Relaxed structures from a DFT study of interstitial Cu at the Ga core of the Lomer edge dislocation in GaP (F-43m)

They can include metastable forms and reference structures, such as a clean host or a free molecule. Learned potentials proposed many of the starting structures, and made any amorphous part.

The defect in the dipole's cell (CuGa280P280, charge +1), relaxed in r2SCAN:
561
Lattice="19.1433 -19.3605 -1.9294 19.1434 19.3605 1.9258 0 0 15.4207" pbc="T T T"
Ga 19.157 -17.302 0.001
P 17.356 -15.866 -0.001
P 21.171 -15.918 0.002
Ga 19.649 -11.77 0
Ga 23.487 -11.808 0.004
Ga 15.902 -11.667 -0.002
Ga 12.141 -11.502 -0.003
P 25.49 -10.466 0.007
P 21.589 -10.391 0.001
P 14.072 -10.255 -0.003
P 17.814 -10.334 -0.002
P 10.204 -10.246 -0.003
Ga 8.293 -6.398 -0.007
Ga 12.113 -6.402 -0.01
Ga 15.864 -6.301 -0.009
Ga 19.601 -6.228 0.001
Ga 23.456 -6.215 0.004
Ga 27.383 -6.136 0.005
Ga 31.32 -6.136 0.004
P 10.204 -5.137 -0.012
P 6.47 -4.991 -0.019
P 13.946 -5.007 -0.015
P 17.665 -4.849 0.002
P 21.475 -4.833 0.001
P 25.361 -4.778 0.002
P 33.34 -4.778 0.001
P 29.351 -4.665 0.002
Ga 8.986 -1.166 -0.006
Ga 11.404 -1.154 0.011
Ga 5.301 -0.788 0.008
Ga 15.104 -0.783 -0.001
Ga 1.45 -0.717 0.003
Ga 18.962 -0.718 -0.001
Ga 22.842 -0.673 -0.001
Ga 35.858 -0.673 -0.001
Ga 26.787 -0.578 0
Ga 31.913 -0.577 -0.001
P 18.774 -18.648 1.928
Ga 21.385 -14.552 1.929
Ga 17.574 -14.506 1.927
P 23.397 -13.203 1.931
P 19.534 -13.137 1.927
P 15.829 -12.991 1.925
Ga 10.203 -8.953 1.922
Ga 14.061 -8.959 1.921
Ga 17.817 -8.991 1.922
Ga 21.599 -9.003 1.926
Ga 25.487 -9.036 1.934
P 8.273 -7.686 1.922
P 12.136 -7.69 1.919
P 15.939 -7.616 1.919
P 19.692 -7.597 1.924
P 23.534 -7.622 1.93
P 27.419 -7.576 1.933
Ga 10.204 -3.866 1.922
Ga 6.573 -3.703 1.924
Ga 13.836 -3.707 1.919
Ga 17.476 -3.485 1.922
Ga 21.297 -3.458 1.927
Ga 25.231 -3.378 1.928
Ga 33.471 -3.378 1.928
Ga 29.352 -3.231 1.929
P 8.448 -2.414 1.918
P 11.963 -2.414 1.92
P 4.906 -2.126 1.932
P 15.503 -2.129 1.917
P 19.294 -2.068 1.925
P 23.152 -2.036 1.927
P 35.547 -2.036 1.927
P 27.156 -1.931 1.927
P 31.545 -1.931 1.927
Ga 7.841 1.837 1.939
Ga 12.556 1.845 1.931
Ga 3.869 2.014 1.933
Ga 16.54 2.018 1.927
Ga 20.398 2.06 1.926
Ga 24.179 2.12 1.926
Ga 34.519 2.119 1.925
Ga 27.699 2.577 1.925
Ga 30.997 2.576 1.925
P 10.203 2.977 1.947
P 5.975 3.332 1.935
P 14.432 3.332 1.929
P 18.383 3.443 1.926
P 22.198 3.496 1.926
P 25.758 3.776 1.925
P 32.939 3.774 1.925
P 29.348 4.123 1.924
Ga 8.266 7.406 1.942
Ga 12.144 7.41 1.937
Ga 16.07 7.558 1.929
Ga 19.908 7.596 1.926
Ga 23.653 7.699 1.925
Ga 27.411 7.86 1.924
P 10.205 8.871 1.936
P 14.065 8.895 1.932
P 17.968 8.974 1.928
P 21.742 9.034 1.925
P 25.482 9.11 1.924
Ga 16.101 13.145 1.931
Ga 19.96 13.14 1.928
Ga 23.695 13.073 1.916
P 18.08 14.529 1.929
P 21.894 14.522 1.929
P 14.071 -10.252 3.849
P 17.812 -10.331 3.85
P 10.204 -10.243 3.849
Ga 12.115 -6.404 3.848
Ga 15.87 -6.306 3.848
Ga 19.603 -6.23 3.848
P 13.953 -5.017 3.845
P 17.668 -4.851 3.841
Ga 8.993 -1.175 3.848
Ga 15.106 -0.789 3.841
P 13 0.514 3.844
P 16.91 0.665 3.849
Ga 21.742 10.378 3.85
Ga 25.492 10.406 3.85
P 23.618 11.756 3.847
Ga 19.154 -17.303 3.856
P 17.354 -15.866 3.854
P 21.167 -15.919 3.856
Ga 19.646 -11.768 3.852
Ga 23.483 -11.805 3.855
Ga 15.9 -11.665 3.851
Ga 12.14 -11.5 3.851
P 25.491 -10.47 3.863
P 21.586 -10.389 3.853
Ga 8.294 -6.4 3.852
Ga 23.457 -6.216 3.855
Ga 27.383 -6.136 3.858
Ga 31.32 -6.135 3.858
P 10.206 -5.143 3.85
P 6.461 -5.006 3.855
P 21.477 -4.834 3.852
P 25.361 -4.778 3.855
P 33.341 -4.778 3.856
P 29.351 -4.664 3.857
Ga 11.415 -1.176 3.85
Ga 5.306 -0.789 3.859
Ga 1.453 -0.716 3.858
Ga 18.963 -0.718 3.852
Ga 22.843 -0.673 3.854
Ga 35.859 -0.672 3.854
Ga 26.788 -0.578 3.854
Ga 31.914 -0.577 3.854
P 7.41 0.515 3.859
P 3.503 0.666 3.859
P 20.782 0.712 3.852
P 24.663 0.786 3.854
P 34.037 0.786 3.853
P 28.229 1.296 3.853
P 30.469 1.295 3.853
Ga 10.207 4.442 3.876
Ga 6.14 4.713 3.863
Ga 14.272 4.72 3.853
Ga 18.172 4.813 3.852
Ga 21.982 4.858 3.853
Ga 25.66 5.098 3.852
Ga 33.037 5.096 3.852
Ga 29.348 5.37 3.852
P 8.244 5.955 3.87
P 12.167 5.958 3.865
P 16.159 6.16 3.856
P 20.023 6.227 3.853
P 23.725 6.374 3.852
P 27.417 6.578 3.851
P 31.279 6.577 3.851
Ga 10.207 10.313 3.865
Ga 14.069 10.324 3.862
Ga 17.961 10.364 3.855
P 16.022 11.739 3.859
P 12.138 11.785 3.862
P 19.867 11.773 3.855
Ga 18.261 15.904 3.856
Ga 22.081 15.879 3.857
P 20.261 17.294 3.856
P 15.53 -2.158 5.744
P 18.767 -18.649 5.782
Ga 21.374 -14.551 5.782
Ga 17.569 -14.505 5.781
P 23.383 -13.195 5.781
P 19.526 -13.133 5.78
P 15.826 -12.988 5.779
Ga 10.204 -8.956 5.778
Ga 14.064 -8.963 5.777
Ga 17.821 -8.995 5.778
Ga 21.598 -9.002 5.781
Ga 25.484 -9.033 5.786
P 8.272 -7.691 5.779
P 12.138 -7.696 5.774
P 15.945 -7.622 5.775
P 19.692 -7.595 5.777
P 23.532 -7.62 5.783
P 27.418 -7.575 5.786
Ga 10.206 -3.865 5.779
Ga 6.578 -3.697 5.784
Ga 13.84 -3.712 5.773
Ga 17.497 -3.504 5.766
Ga 21.304 -3.461 5.779
Ga 25.234 -3.38 5.782
Ga 33.471 -3.378 5.783
Ga 29.353 -3.23 5.783
P 8.456 -2.404 5.784
P 11.967 -2.415 5.78
P 4.904 -2.126 5.785
P 19.305 -2.074 5.775
P 23.158 -2.038 5.78
P 35.546 -2.036 5.781
P 27.159 -1.931 5.782
P 31.545 -1.931 5.782
Ga 7.823 1.821 5.792
Ga 12.582 1.843 5.759
Ga 3.862 2.011 5.787
Ga 16.556 2.01 5.775
Ga 20.406 2.058 5.779
Ga 24.183 2.119 5.781
Ga 34.518 2.119 5.78
Ga 27.7 2.577 5.78
Ga 30.998 2.576 5.78
P 10.209 2.948 5.797
P 5.969 3.329 5.788
P 14.448 3.33 5.777
P 18.391 3.443 5.779
P 22.203 3.497 5.78
P 25.76 3.776 5.78
P 32.938 3.775 5.779
P 29.349 4.124 5.78
Ga 8.266 7.396 5.801
Ga 12.138 7.392 5.8
Ga 16.072 7.562 5.78
Ga 19.911 7.599 5.779
Ga 23.654 7.701 5.778
Ga 27.411 7.862 5.777
P 10.204 8.863 5.796
P 14.06 8.887 5.792
P 17.97 8.976 5.782
P 21.745 9.038 5.778
P 25.483 9.112 5.777
Ga 16.102 13.146 5.785
Ga 19.96 13.14 5.783
Ga 23.688 13.064 5.781
P 18.081 14.529 5.784
P 21.894 14.522 5.783
P 13.096 0.445 7.63
Ga 19.133 -17.303 7.711
P 17.34 -15.864 7.709
P 21.13 -15.912 7.711
Ga 19.646 -11.77 7.709
Ga 23.48 -11.805 7.712
Ga 15.901 -11.666 7.708
Ga 12.141 -11.501 7.707
P 25.484 -10.464 7.714
P 21.584 -10.388 7.71
P 14.072 -10.254 7.706
P 17.812 -10.332 7.707
P 10.205 -10.246 7.706
Ga 8.293 -6.404 7.708
Ga 12.118 -6.411 7.703
Ga 15.877 -6.313 7.703
Ga 19.606 -6.233 7.705
Ga 23.459 -6.217 7.71
Ga 27.383 -6.135 7.712
Ga 31.32 -6.135 7.712
P 10.208 -5.15 7.703
P 6.465 -5.002 7.714
P 13.958 -5.026 7.696
P 17.673 -4.855 7.698
P 21.479 -4.835 7.708
P 25.362 -4.778 7.71
P 33.341 -4.777 7.711
P 29.351 -4.664 7.711
Ga 11.424 -1.17 7.707
Ga 8.992 -1.148 7.706
Ga 5.294 -0.789 7.71
Ga 15.181 -0.843 7.664
Ga 1.445 -0.718 7.712
Ga 18.988 -0.727 7.703
Ga 22.853 -0.676 7.708
Ga 35.855 -0.673 7.709
Ga 26.792 -0.579 7.709
Ga 31.912 -0.578 7.709
P 7.381 0.519 7.724
P 3.488 0.664 7.713
P 16.944 0.656 7.697
P 20.799 0.71 7.706
P 24.671 0.785 7.708
P 34.033 0.785 7.708
P 28.23 1.296 7.707
P 30.469 1.296 7.708
Ga 10.18 4.384 7.732
Ga 6.115 4.717 7.713
Ga 14.282 4.731 7.683
Ga 18.18 4.814 7.703
Ga 21.986 4.858 7.707
Ga 25.662 5.099 7.707
Ga 33.035 5.097 7.706
Ga 29.348 5.371 7.706
P 8.236 5.939 7.734
P 12.154 5.926 7.736
P 16.167 6.167 7.706
P 20.027 6.23 7.707
P 23.727 6.376 7.706
P 27.418 6.58 7.705
P 31.279 6.579 7.705
Ga 10.206 10.315 7.718
Ga 14.069 10.326 7.715
Ga 17.959 10.363 7.711
Ga 21.738 10.375 7.709
Ga 25.49 10.403 7.707
P 16.022 11.74 7.713
P 23.615 11.75 7.709
P 12.137 11.786 7.715
P 19.866 11.772 7.71
Ga 18.261 15.905 7.711
Ga 22.081 15.878 7.71
P 20.259 17.293 7.71
P 18.762 -18.649 9.639
Ga 21.369 -14.551 9.641
Ga 17.567 -14.506 9.637
P 23.374 -13.191 9.646
P 19.523 -13.133 9.639
P 15.825 -12.989 9.636
Ga 10.204 -8.958 9.634
Ga 14.065 -8.964 9.634
Ga 17.821 -8.996 9.636
Ga 21.598 -9.002 9.638
Ga 25.483 -9.031 9.642
P 8.273 -7.694 9.635
P 12.139 -7.698 9.632
P 15.945 -7.622 9.634
P 19.692 -7.595 9.636
P 23.532 -7.619 9.639
P 27.417 -7.573 9.641
Ga 10.207 -3.879 9.632
Ga 6.579 -3.69 9.641
Ga 13.856 -3.734 9.627
Ga 17.505 -3.512 9.628
Ga 21.307 -3.463 9.636
Ga 25.236 -3.38 9.638
Ga 33.471 -3.378 9.638
Ga 29.353 -3.231 9.639
P 8.47 -2.403 9.625
P 11.98 -2.438 9.613
P 15.534 -2.165 9.608
P 4.902 -2.125 9.64
P 19.308 -2.075 9.634
P 23.16 -2.038 9.637
P 35.545 -2.036 9.637
P 27.159 -1.932 9.638
P 31.544 -1.931 9.637
Ga 13.063 1.673 9.584
Ga 7.685 1.872 9.65
Ga 3.81 2.014 9.641
Ga 16.639 2.001 9.628
Ga 20.433 2.055 9.634
Ga 24.193 2.119 9.636
Ga 34.51 2.119 9.635
Ga 27.703 2.577 9.635
Ga 30.996 2.576 9.635
P 5.865 3.358 9.645
P 14.581 3.389 9.634
P 18.437 3.453 9.635
P 22.219 3.499 9.636
P 25.765 3.778 9.635
P 32.934 3.776 9.634
P 29.349 4.125 9.634
Ga 8.257 7.409 9.649
Ga 12.139 7.399 9.648
Ga 16.067 7.559 9.639
Ga 19.908 7.596 9.636
Ga 23.652 7.699 9.635
Ga 27.411 7.86 9.634
P 10.202 8.866 9.646
P 14.059 8.89 9.642
P 17.966 8.973 9.639
P 21.741 9.033 9.636
P 25.482 9.11 9.634
Ga 16.102 13.146 9.64
Ga 19.96 13.14 9.638
Ga 23.69 13.066 9.638
P 18.081 14.53 9.639
P 21.894 14.523 9.637
P 9.926 2.938 9.736
Cu 10.915 1.111 10.66
Ga 11.485 -1.225 11.535
Ga 8.977 -1.094 11.506
Ga 19.15 -17.303 11.567
P 17.351 -15.865 11.565
P 21.161 -15.916 11.568
Ga 19.645 -11.769 11.567
Ga 23.478 -11.801 11.574
Ga 15.901 -11.666 11.564
Ga 12.141 -11.502 11.563
P 25.479 -10.455 11.576
P 21.583 -10.386 11.569
P 14.071 -10.255 11.562
P 17.812 -10.332 11.565
P 10.204 -10.247 11.562
Ga 8.293 -6.405 11.562
Ga 12.118 -6.413 11.56
Ga 15.877 -6.312 11.563
Ga 19.605 -6.232 11.565
Ga 23.458 -6.216 11.567
Ga 27.383 -6.135 11.569
Ga 31.32 -6.135 11.568
P 10.209 -5.151 11.56
P 6.465 -5.004 11.561
P 13.957 -5.023 11.56
P 17.671 -4.852 11.563
P 21.479 -4.835 11.566
P 25.361 -4.778 11.567
P 33.34 -4.777 11.566
P 29.351 -4.664 11.567
Ga 15.216 -0.879 11.557
Ga 5.268 -0.795 11.576
Ga 1.438 -0.718 11.569
Ga 18.986 -0.729 11.565
Ga 22.851 -0.677 11.565
Ga 35.853 -0.673 11.565
Ga 26.791 -0.579 11.565
Ga 31.911 -0.578 11.565
P 7.337 0.532 11.572
P 13.1 0.5 11.614
P 3.475 0.668 11.571
P 16.935 0.663 11.566
P 20.795 0.711 11.565
P 24.669 0.785 11.565
P 34.031 0.785 11.564
P 28.229 1.296 11.563
P 30.468 1.295 11.563
Ga 10.118 4.458 11.608
Ga 6.105 4.723 11.579
Ga 14.265 4.731 11.59
Ga 18.174 4.813 11.567
Ga 21.983 4.857 11.564
Ga 25.66 5.098 11.563
Ga 33.034 5.096 11.562
Ga 29.347 5.37 11.562
P 12.139 5.938 11.566
P 8.2 5.985 11.591
P 16.158 6.164 11.569
P 20.023 6.229 11.565
P 23.725 6.374 11.563
P 27.417 6.579 11.562
P 31.278 6.578 11.561
Ga 10.205 10.317 11.572
Ga 14.069 10.327 11.569
Ga 17.959 10.363 11.566
Ga 21.737 10.374 11.564
Ga 25.49 10.402 11.562
P 16.022 11.741 11.567
P 23.614 11.749 11.564
P 12.137 11.787 11.569
P 19.866 11.772 11.565
Ga 18.26 15.904 11.566
Ga 22.08 15.877 11.565
P 20.258 17.293 11.566
P 8.477 -2.367 13.449
P 18.772 -18.648 13.494
Ga 21.383 -14.551 13.496
Ga 17.573 -14.506 13.493
P 23.394 -13.201 13.498
P 19.532 -13.136 13.494
P 15.829 -12.99 13.492
Ga 10.204 -8.957 13.489
Ga 14.064 -8.964 13.49
Ga 17.821 -8.995 13.493
Ga 21.597 -9.001 13.496
Ga 25.482 -9.028 13.503
P 8.273 -7.692 13.49
P 12.138 -7.697 13.489
P 15.944 -7.622 13.491
P 19.691 -7.594 13.494
P 23.53 -7.617 13.498
P 27.418 -7.573 13.498
Ga 10.195 -3.865 13.478
Ga 6.593 -3.674 13.471
Ga 13.832 -3.703 13.474
Ga 17.494 -3.505 13.495
Ga 21.302 -3.461 13.494
Ga 25.234 -3.38 13.494
Ga 33.471 -3.379 13.494
Ga 29.352 -3.231 13.495
P 11.949 -2.4 13.495
P 15.523 -2.151 13.51
P 4.9 -2.126 13.502
P 19.301 -2.072 13.494
P 23.156 -2.038 13.494
P 35.545 -2.036 13.493
P 27.158 -1.932 13.493
P 31.544 -1.932 13.493
Ga 7.807 1.831 13.507
Ga 12.568 1.875 13.525
Ga 3.854 2.012 13.499
Ga 16.55 2.011 13.496
Ga 20.403 2.058 13.492
Ga 24.181 2.119 13.492
Ga 34.516 2.119 13.491
Ga 27.699 2.577 13.491
Ga 30.996 2.576 13.491
P 10.188 2.974 13.512
P 5.957 3.337 13.502
P 14.444 3.339 13.501
P 18.386 3.443 13.491
P 22.2 3.496 13.492
P 25.758 3.776 13.49
P 32.937 3.775 13.49
P 29.348 4.124 13.49
Ga 8.249 7.424 13.515
Ga 12.136 7.401 13.495
Ga 16.068 7.561 13.497
Ga 19.908 7.596 13.493
Ga 23.652 7.698 13.491
Ga 27.411 7.86 13.49
P 10.201 8.871 13.5
P 14.059 8.891 13.495
P 17.967 8.974 13.494
P 21.741 9.034 13.491
P 25.482 9.109 13.49
Ga 16.102 13.146 13.495
Ga 19.96 13.14 13.493
Ga 23.688 13.066 13.49
P 18.081 14.53 13.494
P 21.894 14.523 13.494
P 7.402 0.52 15.433
P 12.997 0.525 15.422
P 3.499 0.668 15.427
P 16.909 0.667 15.42
P 20.78 0.713 15.419
P 24.662 0.786 15.42
P 34.035 0.785 15.419
P 28.228 1.296 15.418
P 30.468 1.295 15.418
Ga 10.201 4.449 15.448
Ga 6.136 4.717 15.431
Ga 14.269 4.725 15.432
Ga 18.169 4.812 15.421
Ga 21.98 4.857 15.419
Ga 25.659 5.098 15.418
Ga 33.036 5.096 15.418
Ga 29.348 5.37 15.417
P 8.239 5.963 15.433
P 12.164 5.961 15.429
P 16.158 6.161 15.422
P 20.021 6.226 15.419
P 23.724 6.373 15.418
P 27.417 6.578 15.417
P 31.279 6.577 15.417
Ga 10.206 10.318 15.428
Ga 14.069 10.327 15.424
Ga 17.96 10.364 15.422
Ga 21.737 10.375 15.419
Ga 25.49 10.402 15.417
P 16.022 11.741 15.422
P 23.615 11.749 15.416
P 12.138 11.787 15.425
P 19.866 11.773 15.421
Ga 18.26 15.904 15.423
Ga 22.078 15.875 15.424
P 20.258 17.293 15.423
